Calculated properties

- β-indium monoselenide: r²SCAN+D4 volume 30 Å³/atom